DFT results

Formula	Space group	System	Method	Remark	Formation enthalpy [eV]
ordered Sn0.6Si0.4	Imma	neutral vacant Si site (Va(Si)) (site 1 of 2), 30-atom supercell, Sn-rich conditions	PBEsol	doubtful: a label or description may not fit the structure that was computed	0.66
intermetallic Ni3Ag3Sn2	Pmm2	neutral vacant Sn site (Va(Sn)) (site 2 of 2), relative to the pure elements, supercell of 32 atoms	PBEsol	-	2.00
HfSn3S6Se2	P3m1	neutral vacant S site (Va(S)) (site 2 of 6), relative to the pure elements, supercell of 36 atoms	PET-OMat-S+D3(BJ) (machine-learned potential)	-	1.63
Cs2LiCoC6N6	Fm-3m	neutral vacant Cs site (Va(Cs)), relative to the pure elements, supercell of 32 atoms	r2SCAN	-	6.02
vanadium hafnium tantalum carbide VHf2TaC4	R-3m	neutral interstitial N (N(i)), relative to the pure elements, supercell of 32 atoms	HSE06	doubtful: it includes the strain energy of another functional's geometry	2.21
intermetallic V3Cr3Mn2	Pmmm	neutral vacant vanadium site (Va(V)) (site 2 of 3), relative to the pure elements, supercell of 32 atoms	r²SCAN+rVV10	-	4.45
intermetallic Ag5Cu4	P31m	neutral vacant Ag site (Va(Ag)) (next to 6 Ag and 6 Cu), 27-atom supercell, Ag-rich conditions	PBEsol	doubtful	0.98
titanium vanadium molybdenum nitride Ti2VMo5N4	Pmm2	neutral vacant Ti site (Va(Ti)) (site 2 of 2), relative to the pure elements, supercell of 24 atoms	LDA	doubtful: it includes the strain energy of another functional's geometry	3.96
intermetallic RhNi5In3Sn3	Pmm2	neutral vacant In site (Va(In)) (next to 3 In and 6 Ni), relative to the pure elements, supercell of 24 atoms	r²SCAN+rVV10	doubtful: it includes the strain energy of another functional's geometry	2.16
Mo3VS5Se3	P3m1	neutral vanadium-on-Mo antisite defect (site 2 of 3), relative to the pure elements, supercell of 36 atoms	HSE06+D3(BJ)	doubtful: it includes the strain energy of another functional's geometry	0.19
mercury zinc oxide Hg2ZnO3	Cmc2_1	neutral vacant O site (Va(O)) (2-fold site), relative to the pure elements, supercell of 36 atoms	r²SCAN+D3(BJ)	doubtful: it includes the strain energy of another functional's geometry	1.81
intermetallic Ba4MgIn	P4/mmm	neutral Mg-on-Ba antisite defect (Mg(Ba)) (13-fold site), relative to the pure elements, supercell of 24 atoms	r²SCAN+SOC	-	0.88
Ta3NbC2N2	P3m1	neutral vacant N site (Va(N)) (next to 4 Ta), relative to the pure elements, supercell of 32 atoms	PBEsol	-	2.41
titanium indium nitride Ti2InN	R3m	neutral interstitial H (H(i)), relative to the pure elements, supercell of 28 atoms	SOGGA	doubtful: it includes the strain energy of another functional's geometry	-0.29
Y8CSe3S4	R-3m	neutral vacant Y site (Va(Y)) (next to 3 S and 3 Se), relative to the pure elements, supercell of 32 atoms	HSE06	doubtful: it includes the strain energy of another functional's geometry	1.12
niobium vanadium tungsten carbide Nb2VWC3	R3m	neutral Nb self-interstitial (Nb(i)), relative to the pure elements, supercell of 28 atoms	N12	doubtful: it includes the strain energy of another functional's geometry	3.33